Relaxed structures from a DFT study of an O vacancy near the interface of orthorhombic HfO2(100) on amorphous SiO2

They can include metastable forms and reference structures, such as a clean host or a free molecule. Learned potentials proposed many of the starting structures, and made any amorphous part.

A periodic cell (Hf50O173Si37, charge -2), relaxed in r2SCAN:
260
Lattice="11.2608 0 0 0.0512 11.2991 0 0 0 25.829" pbc="T T T"
O 9.641 7.972 0.008
O 11.157 10.213 0.03
O 6.7 1.067 0.118
O 2.871 6.007 0.157
O 4.926 7.632 0.228
O 9.268 1.881 0.259
O 0.342 6.764 0.319
O 7.23 8.842 0.274
O 4.867 4.148 0.393
O 2.442 10.915 0.385
Hf 9.065 4.108 0.943
Hf 2.393 1.835 0.954
Hf 1.089 4.957 0.974
Hf 3.542 9.306 1.125
Hf 11.248 8.572 1.199
Hf 5.869 2.788 1.337
Hf 4.613 5.861 1.303
Hf 6.803 10.693 1.263
Hf 10.415 0.609 1.437
Hf 8.193 7.376 1.412
O 8.751 10.698 1.738
O 4.221 1.591 1.772
O 10.858 3.668 1.82
O 6.553 6.183 1.861
O 1.849 8.411 1.888
O 0.946 1.08 2.438
O 7.661 3.312 2.391
O 2.008 3.386 2.414
O 5.318 10.038 2.402
O 3.184 5.556 2.646
O 8.856 5.581 2.559
O 9.889 7.894 2.559
O 6.457 1.01 2.705
O 4.144 7.868 2.656
O 10.988 10.188 2.67
O 0.706 6.093 2.934
O 5.277 4.008 2.997
O 7.48 8.614 2.997
O 3.018 10.66 3.003
O 9.753 1.613 3.097
Hf 4.599 0.506 3.616
Hf 0.254 2.836 3.612
Hf 7.031 5.095 3.643
Hf 2.413 7.29 3.633
Hf 9.24 9.65 3.731
Hf 7.911 1.802 4.02
Hf 3.412 4.056 4.017
Hf 10.26 6.272 4.028
Hf 5.635 8.547 3.983
Hf 1.261 10.828 3.985
O 3.474 1.959 4.432
O 10.278 4.209 4.491
O 5.79 6.481 4.464
O 1.237 8.739 4.492
O 8.055 11.044 4.518
O 0.495 1.278 4.993
O 7.253 3.55 5.025
O 5.034 10.308 5.015
O 2.729 5.797 5.106
O 9.518 8.071 5.058
O 1.652 3.535 5.178
O 8.424 5.802 5.194
O 3.918 8.039 5.247
O 10.671 10.329 5.247
O 6.135 1.285 5.279
O 9.111 2.01 5.739
O 4.641 4.237 5.705
O 0.165 6.501 5.715
O 6.908 8.773 5.686
O 2.45 11.032 5.702
Hf 2.275 1.799 6.272
Hf 9.051 4.07 6.291
Hf 4.543 6.318 6.293
Hf 0.066 8.595 6.284
Hf 6.806 10.85 6.293
Hf 10.305 0.618 6.614
Hf 8.082 7.395 6.622
Hf 3.619 9.631 6.631
Hf 5.814 2.856 6.658
Hf 1.351 5.102 6.663
O 10.882 3.947 7.128
O 6.389 6.195 7.104
O 1.903 8.488 7.123
O 4.099 1.707 7.154
O 8.63 10.753 7.159
O 0.816 1.124 7.548
O 9.873 7.912 7.648
O 5.386 10.17 7.638
O 7.592 3.418 7.672
O 3.136 5.63 7.672
O 8.737 5.656 7.821
O 11.002 10.165 7.808
O 6.477 1.121 7.91
O 1.99 3.36 7.85
O 4.247 7.922 7.851
O 0.752 6.197 8.344
O 7.498 8.511 8.337
O 9.71 1.707 8.386
O 5.228 3.917 8.405
O 3.054 10.761 8.358
Hf 0.166 2.86 8.926
Hf 6.921 5.181 8.917
Hf 2.487 7.373 8.904
Hf 9.217 9.69 8.888
Hf 4.696 0.65 8.961
Hf 10.172 6.361 9.229
Hf 1.225 10.787 9.197
Hf 7.888 1.909 9.32
Hf 5.67 8.647 9.294
Hf 3.393 4.002 9.351
O 5.665 6.556 9.676
O 1.192 8.702 9.654
O 10.178 4.275 9.778
O 0.655 1.24 10.042
O 3.492 1.964 9.954
O 8.247 11.215 9.953
O 2.732 5.795 10.243
O 9.549 8.122 10.235
O 5.104 10.412 10.224
O 10.662 10.349 10.349
O 7.293 3.65 10.361
O 8.349 5.933 10.396
O 6.112 1.425 10.545
O 1.526 3.556 10.461
O 3.849 8.164 10.531
O 6.949 8.892 10.95
O 4.635 4.282 11.044
O 11.281 6.492 11.018
O 2.227 10.815 11.106
Hf 0.113 8.635 11.441
Hf 9.008 4.186 11.504
Hf 4.413 6.383 11.452
Hf 2.084 1.661 11.581
Hf 6.664 10.912 11.628
Hf 9.804 0.459 11.652
Hf 8.199 7.509 11.842
Hf 1.212 5.118 11.932
Hf 5.888 3.021 12.095
O 6.342 6.336 12.157
O 1.792 8.278 12.335
Hf 3.297 9.544 12.319
O 10.821 3.934 12.42
O 0.287 1.425 12.492
O 8.375 10.955 12.564
O 2.967 5.877 12.818
O 3.472 0.91 12.915
O 2.183 3.324 12.92
O 9.87 8.124 12.889
O 10.915 10.29 12.905
O 8.754 5.766 12.98
O 6.089 1.224 13.072
O 5.19 10.313 13.08
O 7.401 3.806 13.202
O 4.594 7.723 13.182
Si 10.537 2.505 13.276
O 7.28 8.226 13.547
O 4.668 3.397 13.633
Si 6.071 7.204 13.57
Si 4.793 0.485 13.748
O 0.761 5.829 13.802
Si 10.294 9.265 13.99
Si 7.78 5.13 14.128
Si 3.166 3.487 14.215
O 2.724 9.849 14.232
Si 2.246 6.101 14.324
O 6.461 5.993 14.629
O 0.016 2.709 14.727
O 0.291 8.737 14.852
O 2.902 4.837 15.093
O 9.151 9.6 15.096
O 2.498 7.405 15.233
Si 1.869 8.905 15.203
O 4.788 0.678 15.379
O 2.871 2.34 15.355
O 8.673 4.956 15.475
O 0.417 0.31 15.943
Si 11.162 1.838 16.055
Si 4.086 1.857 16.283
O 9.58 1.7 16.449
O 9.476 7.35 16.43
O 5.06 3.156 16.521
Si 9.172 8.942 16.58
Si 9.4 5.758 16.687
O 1.771 9.509 16.739
O 10.814 5.037 17.022
Si 0.541 10.49 17.122
O 0.656 2.667 17.235
O 7.511 3.052 17.309
O 7.738 9.136 17.376
O 10.381 9.699 17.378
Si 8.77 2.171 17.749
Si 6.047 3.548 17.728
O 3.639 1.432 17.809
Si 11.124 3.811 18.049
O 8.64 5.552 18.093
O 6.099 5.12 18.159
O 0.752 0.051 18.483
O 8.22 0.88 18.547
O 9.783 3.08 18.644
Si 7.055 8.898 18.845
O 5.573 2.696 19.025
Si 7.346 5.793 18.984
O 5.442 9.03 19.144
Si 4.222 1.844 19.278
O 0.731 4.318 19.296
O 7.306 7.369 19.263
O 1.31 6.887 19.665
Si 8.444 0.08 19.921
O 7.758 9.947 19.86
O 0.592 9.355 20.015
Si 0.328 10.93 19.962
O 4.625 0.509 20.078
O 10.04 11.175 20.221
Si 1.19 5.421 20.344
O 3.302 2.673 20.354
O 7.494 5.082 20.425
O 3.098 8.719 20.433
Si 1.563 8.22 20.552
Si 4.707 8.779 20.586
O 2.653 5.105 20.926
O 1.041 0.458 21.104
O 7.899 0.978 21.129
O 5.103 4.362 21.176
O 5.214 7.43 21.33
Si 3.591 3.902 21.406
O 0.193 5.508 21.627
Si 4.677 0.181 21.667
Si 6.595 4.639 21.686
O 5.119 9.923 21.664
O 1.048 7.935 22.067
O 7.241 3.295 22.279
O 3.273 0.394 22.377
Si 7.221 1.694 22.371
Si 1.706 0.661 22.545
O 5.716 1.12 22.473
O 6.497 5.779 22.836
Si 0.45 6.606 22.803
Si 5.459 7.026 22.884
O 3.408 3.661 23.005
O 1.419 2.144 23.126
O 4.073 6.69 23.622
O 1.221 10.887 23.645
O 8.066 1.374 23.722
O 10.35 6.749 23.655
O 6.158 8.228 23.737
O 1.614 6.205 23.829
Si 2.536 2.85 24.118
Si 2.813 6.955 24.649
O 3.328 1.732 24.947
O 2.642 8.482 25.142
Si 7.899 1.904 25.224
Si 5.852 8.675 25.246
Si 1.14 11.06 25.236
Si 10.144 6.425 25.252
O 1.882 3.577 25.47
O 10.637 4.78 25.498
O 7.417 3.408 25.576
O 5.179 10.1 25.622
O 0.582 1.232 25.744
O 8.593 5.881 25.79

A periodic cell (Hf50O173Si37, charge +2), relaxed in HSE06:
260
Lattice="11.2608 0 0 0.0512 11.2991 0 0 0 25.829" pbc="T T T"
O 9.639 7.939 0.02
O 11.172 10.197 0.057
O 6.721 1.036 0.172
O 2.857 5.984 0.178
O 4.934 7.626 0.222
O 9.276 1.86 0.305
O 0.322 6.719 0.342
O 7.235 8.808 0.275
O 2.452 10.89 0.401
O 4.867 4.098 0.461
Hf 2.42 1.798 0.934
Hf 9.082 4.066 0.945
Hf 1.081 4.907 0.931
Hf 3.546 9.255 1.074
Hf 11.255 8.535 1.185
Hf 4.621 5.852 1.262
Hf 6.816 10.642 1.266
Hf 10.435 0.568 1.438
Hf 5.896 2.743 1.367
Hf 8.197 7.34 1.4
O 4.236 1.552 1.803
O 8.768 10.662 1.778
O 10.871 3.654 1.858
O 6.551 6.145 1.893
O 1.852 8.394 1.914
O 7.691 3.277 2.437
O 2.031 3.356 2.438
O 5.327 10.023 2.421
O 0.953 1.05 2.472
O 8.864 5.547 2.578
O 4.162 7.85 2.641
O 9.896 7.861 2.557
O 3.269 5.531 2.678
O 11.004 10.148 2.7
O 6.488 0.967 2.75
O 0.745 6.069 2.958
O 7.491 8.602 3.002
O 9.785 1.574 3.138
O 5.323 3.907 3.078
O 3.026 10.639 3.058
Hf 4.602 0.467 3.596
Hf 0.28 2.787 3.601
Hf 7.043 5.043 3.628
Hf 2.425 7.254 3.591
Hf 9.247 9.612 3.705
Hf 5.638 8.52 3.949
Hf 7.944 1.758 4.023
Hf 3.44 4.003 3.995
Hf 10.279 6.231 3.993
Hf 1.268 10.79 3.988
O 3.495 1.91 4.487
O 10.318 4.172 4.535
O 5.824 6.46 4.489
O 1.263 8.702 4.523
O 8.109 11.012 4.579
O 9.553 8.026 5.045
O 5.066 10.278 5.038
O 0.524 1.24 5.056
O 7.304 3.508 5.074
O 2.76 5.756 5.114
O 1.683 3.491 5.208
O 8.447 5.761 5.192
O 3.939 8.011 5.238
O 6.188 1.246 5.336
O 10.688 10.288 5.314
O 4.676 4.198 5.73
O 0.177 6.462 5.733
O 6.941 8.756 5.691
O 2.459 10.999 5.749
O 9.148 1.965 5.805
Hf 4.585 6.271 6.228
Hf 2.3 1.747 6.253
Hf 9.092 4.024 6.254
Hf 0.093 8.536 6.255
Hf 6.855 10.799 6.269
Hf 8.108 7.354 6.549
Hf 10.333 0.567 6.642
Hf 5.865 2.826 6.634
Hf 1.387 5.066 6.614
Hf 3.651 9.593 6.582
O 6.417 6.167 7.112
O 1.928 8.478 7.142
O 4.14 1.68 7.179
O 10.911 3.916 7.185
O 8.638 10.753 7.268
O 0.846 1.088 7.644
O 9.869 7.895 7.626
O 7.638 3.378 7.733
O 3.173 5.592 7.672
O 5.408 10.157 7.665
O 8.761 5.612 7.79
O 4.294 7.894 7.82
O 2.013 3.338 7.881
O 10.994 10.134 7.918
O 6.53 1.102 7.984
O 0.798 6.194 8.332
O 7.528 8.48 8.325
O 5.278 3.898 8.418
O 3.087 10.707 8.392
O 9.752 1.676 8.517
Hf 2.536 7.346 8.823
Hf 4.715 0.607 8.886
Hf 0.212 2.841 8.897
Hf 6.944 5.158 8.87
Hf 9.203 9.629 8.914
Hf 10.188 6.3 9.099
Hf 5.697 8.606 9.224
Hf 1.255 10.728 9.192
Hf 7.888 1.931 9.341
Hf 3.45 4.001 9.269
O 5.703 6.539 9.671
O 1.284 8.682 9.678
O 10.266 4.253 9.812
O 3.52 1.928 9.884
O 0.579 1.179 10.181
O 2.753 5.77 10.22
O 9.624 8.033 10.164
O 8.384 11.218 10.213
O 5.169 10.394 10.28
O 7.269 3.681 10.42
O 8.396 5.911 10.358
O 1.635 3.463 10.549
O 3.918 8.124 10.494
O 10.79 10.224 10.547
O 6.136 1.405 10.57
O 7.093 8.98 10.845
O 4.63 4.245 11.049
O 11.286 6.429 10.968
O 2.397 10.878 11.12
O 9.03 2.196 11.221
Hf 4.468 6.343 11.416
Hf 0.185 8.407 11.396
Hf 10.178 0.614 11.485
Hf 2.305 1.579 11.486
Hf 9.018 4.272 11.506
Hf 6.657 10.918 11.516
Hf 8.23 7.534 11.748
Hf 1.29 5.143 11.78
Hf 5.895 3.05 12.143
O 6.393 6.399 12.122
Hf 3.446 9.456 12.241
O 1.873 8.265 12.295
O 10.862 3.862 12.432
O 0.47 1.406 12.678
O 9.81 8.485 12.722
O 3.813 1.295 12.786
O 2.975 5.857 12.772
O 8.837 5.87 12.96
O 5.218 10.427 13.024
O 6.358 1.223 13.099
O 4.626 7.755 13.131
O 9.552 10.983 13.082
O 1.976 3.344 13.213
O 7.478 3.898 13.186
Si 0.381 2.85 13.413
O 7.277 8.382 13.39
Si 6.13 7.297 13.518
O 4.65 3.614 13.649
O 0.723 5.831 13.625
Si 4.96 0.601 13.733
Si 9.93 9.631 13.909
O 2.786 10.026 14.04
Si 7.861 5.229 14.132
Si 2.155 6.218 14.214
O 0.239 9.446 14.26
Si 3.225 3.664 14.381
O 6.561 6.136 14.588
O 11.065 2.765 14.856
Si 1.733 9.176 14.908
O 2.204 7.62 14.959
O 2.83 5.046 15.12
O 8.98 9.528 15.185
O 4.833 0.81 15.334
O 2.901 2.459 15.412
O 8.721 5.025 15.468
O 0.282 0.384 15.967
Si 10.98 1.86 16.192
Si 4.124 1.927 16.33
O 9.577 7.356 16.445
O 9.415 1.725 16.534
O 5.019 3.277 16.534
O 1.632 9.571 16.477
Si 9.136 8.899 16.672
Si 9.397 5.784 16.75
O 10.771 5.018 17.104
Si 0.492 10.521 17.1
O 0.531 2.649 17.332
O 7.441 3.187 17.317
O 10.357 9.718 17.356
O 7.727 9.036 17.479
O 3.684 1.431 17.807
Si 8.617 2.243 17.838
Si 5.986 3.676 17.773
O 8.563 5.643 18.101
Si 11.033 3.81 18.164
O 6.039 5.236 18.213
O 0.915 11.251 18.475
O 7.994 0.985 18.615
O 9.666 3.116 18.718
O 5.523 2.781 19.026
Si 7.026 8.884 18.959
Si 7.309 5.837 19.068
O 5.406 8.995 19.175
Si 4.227 1.865 19.301
O 0.678 4.275 19.378
O 7.313 7.387 19.458
O 1.229 6.859 19.682
Si 8.393 0.13 19.925
O 7.709 9.998 19.902
Si 0.3 10.899 19.934
O 10.019 11.26 19.961
O 4.68 0.545 20.086
O 0.467 9.317 20.051
O 3.265 2.671 20.342
O 7.469 5.012 20.439
Si 1.16 5.405 20.387
O 3.01 8.709 20.382
Si 1.484 8.2 20.553
Si 4.612 8.751 20.59
O 2.639 5.105 20.924
O 0.954 0.402 21.126
O 8.003 0.975 21.217
O 5.078 4.324 21.217
O 5.101 7.406 21.347
Si 3.558 3.891 21.405
Si 4.664 0.173 21.667
Si 6.572 4.6 21.716
O 0.179 5.474 21.675
O 5.004 9.898 21.665
O 1.026 7.911 22.085
O 3.246 0.46 22.327
O 7.202 3.263 22.337
Si 7.23 1.663 22.415
Si 1.672 0.633 22.534
O 5.749 1.034 22.494
O 6.476 5.776 22.827
Si 0.427 6.591 22.821
Si 5.427 7.007 22.878
O 3.344 3.634 22.998
O 1.36 2.097 23.153
O 4.071 6.66 23.671
O 10.329 6.723 23.676
O 6.14 8.216 23.718
O 1.253 10.847 23.659
O 8.071 1.349 23.772
O 1.586 6.2 23.862
Si 2.499 2.807 24.099
Si 2.799 6.925 24.656
O 3.31 1.708 24.944
O 2.63 8.447 25.176
Si 5.865 8.659 25.222
Si 1.155 11.034 25.238
Si 7.909 1.873 25.259
Si 10.133 6.391 25.256
O 1.873 3.534 25.474
O 10.629 4.739 25.508
O 7.418 3.369 25.634
O 5.2 10.076 25.64
O 0.595 1.196 25.776
O 8.597 5.845 25.818

A periodic cell (Hf50O173Si37, charge +1, net moment 1 μB), relaxed in HSE06:
260
Lattice="11.2608 0 0 0.0512 11.2991 0 0 0 25.829" pbc="T T T"
O 9.645 7.975 0.01
O 11.167 10.228 0.041
O 6.715 1.083 0.15
O 2.872 6.015 0.157
O 4.939 7.65 0.212
O 9.273 1.912 0.298
O 0.336 6.764 0.327
O 7.239 8.846 0.265
O 4.868 4.147 0.431
O 2.449 10.921 0.385
Hf 2.405 1.836 0.936
Hf 9.079 4.115 0.945
Hf 1.089 4.956 0.938
Hf 3.547 9.288 1.064
Hf 11.253 8.574 1.184
Hf 6.807 10.686 1.249
Hf 4.618 5.882 1.275
Hf 10.425 0.609 1.427
Hf 5.884 2.792 1.352
Hf 8.196 7.381 1.397
O 4.225 1.605 1.79
O 10.868 3.706 1.849
O 8.758 10.707 1.756
O 6.551 6.192 1.882
O 1.854 8.434 1.897
O 7.674 3.324 2.418
O 2.019 3.393 2.434
O 5.317 10.059 2.396
O 0.942 1.094 2.451
O 8.856 5.592 2.578
O 4.156 7.881 2.635
O 9.89 7.904 2.552
O 6.47 1.014 2.723
O 3.223 5.571 2.657
O 10.997 10.191 2.674
O 5.298 3.989 3.043
O 0.728 6.122 2.951
O 7.483 8.639 2.989
O 3.019 10.687 3.032
O 9.772 1.623 3.114
Hf 4.593 0.512 3.588
Hf 0.265 2.836 3.598
Hf 7.033 5.093 3.631
Hf 2.417 7.298 3.596
Hf 9.241 9.656 3.697
Hf 5.634 8.556 3.943
Hf 7.926 1.806 4.005
Hf 3.42 4.057 3.997
Hf 10.27 6.277 4.005
Hf 1.262 10.835 3.97
O 3.495 1.966 4.471
O 10.309 4.221 4.524
O 5.813 6.502 4.489
O 1.254 8.751 4.507
O 8.081 11.054 4.537
O 0.514 1.284 5.023
O 7.28 3.552 5.041
O 9.538 8.073 5.045
O 5.054 10.314 5.01
O 2.748 5.807 5.112
O 1.673 3.538 5.212
O 8.441 5.802 5.205
O 3.931 8.054 5.233
O 6.163 1.289 5.307
O 10.674 10.338 5.256
O 4.656 4.257 5.719
O 0.174 6.509 5.729
O 6.929 8.788 5.678
O 2.453 11.046 5.723
O 9.136 2.02 5.762
Hf 0.079 8.591 6.245
Hf 6.829 10.835 6.247
Hf 2.291 1.793 6.255
Hf 9.08 4.067 6.265
Hf 4.562 6.327 6.25
Hf 10.328 0.622 6.592
Hf 5.82 2.871 6.615
Hf 1.369 5.113 6.639
Hf 8.09 7.391 6.574
Hf 3.637 9.636 6.585
O 6.404 6.194 7.121
O 1.918 8.514 7.129
O 4.106 1.742 7.182
O 10.9 3.975 7.179
O 8.631 10.818 7.195
O 0.823 1.14 7.597
O 9.864 7.925 7.627
O 5.387 10.206 7.633
O 7.593 3.425 7.67
O 3.16 5.637 7.681
O 8.745 5.652 7.83
O 4.277 7.945 7.831
O 10.991 10.172 7.809
O 6.478 1.143 7.933
O 1.993 3.381 7.909
O 0.78 6.232 8.348
O 7.507 8.545 8.314
O 9.734 1.78 8.442
O 5.263 3.922 8.429
O 3.064 10.774 8.366
Hf 2.515 7.399 8.849
Hf 4.691 0.632 8.924
Hf 0.189 2.879 8.924
Hf 6.921 5.187 8.881
Hf 9.196 9.691 8.86
Hf 10.183 6.38 9.149
Hf 1.217 10.778 9.138
Hf 7.853 1.9 9.218
Hf 3.425 4.023 9.317
Hf 5.689 8.688 9.259
O 1.227 8.724 9.643
O 5.711 6.595 9.673
O 10.267 4.298 9.853
O 8.301 0.007 9.98
O 3.513 1.953 9.973
O 0.578 1.211 10.115
O 2.745 5.809 10.238
O 9.583 8.113 10.195
O 5.163 10.449 10.229
O 10.683 10.296 10.345
O 7.437 3.611 10.402
O 8.371 5.963 10.383
O 3.893 8.175 10.498
O 6.172 1.469 10.585
O 1.612 3.526 10.596
O 7.051 9.006 10.907
O 4.707 4.309 11.007
O 11.261 6.515 11.005
O 2.26 10.827 11.09
Hf 4.464 6.394 11.409
Hf 0.143 8.596 11.41
Hf 2.166 1.555 11.492
Hf 9.021 4.363 11.514
Hf 10.015 0.395 11.631
Hf 6.723 10.983 11.646
Hf 1.261 5.244 11.829
Hf 8.202 7.579 11.799
Hf 5.907 3.054 12.095
O 6.384 6.387 12.131
O 1.838 8.209 12.264
Hf 3.356 9.48 12.275
O 10.805 3.974 12.495
O 0.28 1.5 12.589
O 8.451 11.275 12.562
O 3.033 5.794 12.8
O 9.86 8.198 12.842
O 3.458 1.012 12.931
O 10.944 10.317 12.896
O 8.778 5.846 12.976
O 5.181 10.382 13.031
O 6.065 1.289 13.103
O 4.612 7.745 13.122
O 1.894 3.287 13.236
O 7.485 3.842 13.174
Si 0.283 2.878 13.411
O 4.535 3.427 13.539
Si 6.097 7.254 13.54
O 7.27 8.31 13.493
O 0.823 5.833 13.737
Si 4.772 0.522 13.754
Si 10.319 9.274 13.994
Si 7.813 5.183 14.13
O 2.736 9.855 14.137
Si 2.298 6.115 14.288
Si 3.169 3.508 14.358
O 6.48 6.039 14.584
O 0.343 8.715 14.767
O 10.999 2.684 14.861
O 2.903 4.883 15.147
O 2.565 7.434 15.148
Si 1.91 8.918 15.142
O 9.194 9.604 15.1
O 4.752 0.677 15.375
O 2.852 2.342 15.434
O 8.69 4.995 15.457
O 0.386 0.301 15.96
Si 11.022 1.763 16.191
Si 4.088 1.83 16.34
O 9.499 7.357 16.407
O 5.026 3.162 16.489
O 9.471 1.561 16.584
Si 9.201 8.944 16.601
Si 9.395 5.777 16.706
O 1.826 9.519 16.657
O 10.784 5.016 17.033
Si 0.597 10.459 17.125
O 0.546 2.629 17.301
O 7.46 3.091 17.254
O 7.779 9.15 17.396
O 10.452 9.657 17.36
Si 6.006 3.601 17.701
O 3.664 1.399 17.843
Si 8.644 2.18 17.822
Si 11.04 3.81 18.102
O 6.069 5.174 18.1
O 8.604 5.582 18.079
O 0.939 11.272 18.481
O 7.992 0.979 18.662
O 9.679 3.106 18.663
Si 7.059 8.915 18.863
O 5.53 2.776 18.999
Si 7.305 5.815 18.971
O 5.446 9.061 19.147
Si 4.236 1.865 19.308
O 0.658 4.313 19.327
O 7.286 7.383 19.263
O 1.255 6.886 19.663
Si 8.418 0.097 19.942
O 7.78 9.944 19.877
Si 0.331 10.925 19.938
O 10.047 11.273 19.976
O 4.71 0.564 20.11
O 0.519 9.347 20.068
O 3.274 2.672 20.349
O 7.438 5.065 20.386
Si 1.151 5.425 20.352
O 3.063 8.714 20.368
Si 1.533 8.217 20.545
Si 4.668 8.785 20.566
O 2.622 5.102 20.899
O 0.977 0.448 21.121
O 5.067 4.35 21.19
O 7.997 0.893 21.256
O 5.174 7.439 21.316
Si 3.554 3.906 21.397
O 0.177 5.507 21.647
Si 4.682 0.191 21.687
Si 6.569 4.62 21.667
O 5.039 9.918 21.666
O 1.074 7.921 22.075
O 7.22 3.268 22.238
O 3.258 0.461 22.34
Si 7.238 1.675 22.404
Si 1.686 0.664 22.536
O 5.75 1.066 22.521
O 6.484 5.775 22.803
Si 0.448 6.609 22.806
Si 5.454 7.026 22.856
O 3.353 3.667 22.994
O 1.377 2.132 23.145
O 4.079 6.699 23.627
O 1.246 10.88 23.649
O 10.352 6.758 23.664
O 6.167 8.221 23.715
O 8.085 1.415 23.765
O 1.604 6.208 23.846
Si 2.505 2.846 24.103
Si 2.816 6.952 24.635
O 3.312 1.744 24.944
Si 10.145 6.431 25.248
O 2.646 8.475 25.15
Si 5.871 8.68 25.214
Si 1.149 11.067 25.23
Si 7.906 1.926 25.254
O 1.873 3.571 25.474
O 10.635 4.783 25.505
O 7.415 3.422 25.621
O 5.202 10.101 25.612
O 0.588 1.23 25.759
O 8.602 5.887 25.807
